DFT results

When oxygen at an interstitial site near the junction of orthorhombic-phase HfO<sub>2</sub>(100) and amorphous SiO<sub>2</sub> (1.3 Å into the amorphous SiO2 from interface 1, bonded to 1 O + 1 Si at charge 0, bonded to 1 Hf + 1 Si at charge -2) is calculated with HISS (remark: one site in one model; a metastable level in HSE06; the same calculation in HSE06 missed its lab check), the ε(0/-1) − E<sub>VBM</sub> (orthorhombic HfO<sub>2</sub>) is 3.44 eV and the ε(-1/-2) − E<sub>VBM</sub> (orthorhombic HfO<sub>2</sub>) is 2.17 eV.